Computed values

Q: What does r²SCAN+rVV10 give for Ta substituting for Hf in HfFeZn4 [F-43m] (1 in 4) (remark: doubtful: the cells may be in different spin or electronic states, so their differences needn't come from the stated change)?
A: The ΔE_sub is -0.21 eV.

Q: What does N12 give for the (11-20) face of Ca2RaSb2 [P-3m1, no. 164] (10.3 Å film)?
A: The surface energy per unit area is 0.52 J m⁻².

Task: estimate the DFT-PBEsol result for the neutral Va_Cr defect in sodium chromate (Na2CrO4) [I-42m, no. 121] (28-atom cell).
Answer: net μ_spin per cell 6 μB and max. atomic spin moment ms 1.382 μB

Q: What does MS-B86bl give for the neutral Va_Ti defect (next to 2 Ge, 3 Si and 10 Ti) in ordered Ti5Ge1.5Si1.5 [Amm2, no. 38] (32-atom cell, from the pure elements) (remark: doubtful: it includes the strain energy of another functional's geometry)?
A: The ΔEf is 3.50 eV.

Q: What does DFT-r2SCAN give for the (100) face of nickel monosilicide (NiSi) [Pmmn, no. 59] (8.8 Å film)?
A: The average nearest-neighbor distance is 2.295 Å, the vertical distance between the film's topmost and bottommost nuclei is 7.262 Å and the shortest interatomic contact is 2.245 Å.

Task: estimate the DFT-r2SCAN result for the neutral Va_Cd defect in Cd2Rb2SSe2 [C2/m, no. 12] (28-atom cell).
Answer: average outward displacement of the defect's nearest neighbors 0.100 Å and greatest distance moved by any host atom 0.353 Å

Q: What does r²SCAN+D3(BJ) give for the neutral Va_Se defect (site 2 of 4) in ordered In0.125Ga0.875Se0.5S0.5 [Pm, no. 6] (32-atom cell, from the pure elements)?
A: The ΔEf is 3.20 eV.

Task: estimate the N12 result for TaCo3Al2 [P4/mmm].
Answer: volume 12.0 Å^3/atom

Q: What does DFT-r2SCAN give for the (001) face of RuTl2Cl2Br4 [C2/m, no. 12] (11.6 Å film)?
A: The average nearest-neighbor distance is 2.620 Å, the vertical distance between the film's topmost and bottommost nuclei is 9.199 Å and the shortest interatomic contact is 2.277 Å.

Task: estimate the SOGGA result for U2Cu2As3O [P4/nmm].
Answer: density of states within about 0.4 eV of the Fermi energy 1.345 states/eV per atom, DOS spin polarization near EF 80.56 % and max. atomic spin moment ms 2.115 μB

Task: estimate the rVV10 result for Pb substituting for Nb in NbPdSi [Pnma] (25% Pb).
Answer: density of states within about 0.4 eV of the Fermi energy 0.549 states/eV per atom

Q: What does DFT-HSE06 give for the Zn_Cu defect in Ga2Cu2Ag [P4/mbm, no. 127] (1 in 12)?
A: The density of states within about 0.4 eV of the Fermi energy is 0.170 states/eV per atom.

Q: What does DFT-r2SCAN give for M-type lutetium tantalate [C2/c, no. 15]?
A: The a-axis lattice constant is 6.936 Å, the length of lattice vector b is 10.85 Å, the cell parameter along the c axis is 5.038 Å and the interaxial angle β in the conventional cell is 131.0 degrees.

Q: What does DFT-PBEsol give for the (10-10) face of Cu2V [P6/mmm, no. 191] (17.9 Å film)?
A: The surface energy per unit area is 2.67 J m⁻².

Q: What does DFT-r2SCAN give for Ir2CoMn3Si6 [C2/m, no. 12]?
A: The E_f is -0.32 eV atom⁻¹.

Q: What does SCAN+rVV10 give for ordered In0.5Ga0.5Se0.5Te0.5 [P63mc, no. 186]?
A: The calculated largest energy gap near the Fermi level is 0.872 eV and the calculated gap between the highest occupied and lowest unoccupied levels is 0.872 eV.

Task: estimate the HSEsol result for Ir2Si [Pnma, no. 62].
Answer: calculated VBM–CBM gap 0.00 eV

Q: What does r²SCAN+D3(BJ) give for ordered VSe0.25S1.75 [P3m1, no. 156]?
A: The magnetic moment per atom is 0.33 μB/atom.

Task: estimate the DFT (LDA) result for the (110) surface of AuInSn [F-43m] (4.7 Å film).
Answer: WF 4.38 eV

Task: estimate the HSEsol result for Ti2TaC2Si [P-3m1, no. 164].
Answer: density of states within about 0.4 eV of the Fermi energy 0.212 states/eV per atom

Task: estimate the r²SCAN+rVV10 result for the Cd_Ag defect (4-fold site) in Ag6GeSO8 [I41/amd, no. 141] (1 in 12).
Answer: ΔE_sub -1.16 eV

Q: What does HISS give for the (100) surface of LiRaAgAs2 [I-4m2] (9.2 Å film) (remark: doubtful: it includes the strain energy of another functional's geometry)?
A: The surface energy per unit area is 0.75 J m⁻².

Q: What does DFT-PBEsol give for Sn2SiSe3S [Cm, no. 8] (remark: doubtful: the cell and its end members may not have kept one structure)?
A: The enthalpy of mixing ΔH_mix from the Cm end members Sn2SiSe4 and Sn2SiS4 is 3.562 meV atom⁻¹.

Q: What does DFT-r2SCAN give for the Y_Sn defect in L12 SnNi3 [Pm-3m, no. 221] (1 in 8)?
A: The a-axis lattice constant is 3.704 Å, the average distance from the dopant site to its 12 nearest neighbors is 2.679 Å and the volumetric strain based on volume per atom is 1.325 %.

Q: What does PET-OMAD-S+D3(BJ) (machine-learned potential) give for Li4Rb2Br5Cl [C2, no. 5]?
A: The E_f is -1.88 eV atom⁻¹.

Task: estimate the DFT-r2SCAN result for the Sr_Ba defect (10-fold site) in BaBS3 [P1, no. 1] (1 in 6).
Answer: a-axis lattice constant 4.387 Å, length of lattice vector b 6.717 Å, cell parameter along the c axis 9.366 Å, average distance from the dopant site to its 10 nearest neighbors 3.218 Å and volumetric strain based on volume per atom -1.719 %

Task: estimate the DFT-PBEsol result for the neutral Va_N defect in ordered Ga0.75Al0.25N [I-42m, no. 121] (32-atom cell).
Answer: average outward displacement of the defect's nearest neighbors -0.059 Å and greatest distance moved by any host atom 0.085 Å

Q: What does DFT-r2SCAN give for Pb substituting for Cr in Cr [Im-3m] (1 in 32) (remark: doubtful: two programs disagree under PBEsol)?
A: The ΔE_sub is 3.28 eV.

Q: What does DFT (LDA) give for the (100) face of germania (GeO2) [Pnma, no. 62] (7.2 Å film)?
A: The E_vac − E_CBM is 4.56 eV.

Task: estimate the DFT-HSE06 result for the (100) surface of YNiO3 [Pnma] (11.0 Å film).
Answer: magnetic moment per atom 0.20 μB/atom

Q: What does DFT-r2SCAN give for the As_Te defect (site 2 of 2) in SnCdCu2STe3 [Cm, no. 8] (1 in 12)?
A: The ΔE_sub is 0.69 eV.

Q: What does DFT-PBEsol give for Sn2Rb2KCl8 [P-1, no. 2] (remark: doubtful: the average over energy may be far from the value at the Fermi level itself, and can even change the other way)?
A: The density of states within about 0.4 eV of the Fermi energy is 0.217 states/eV per atom.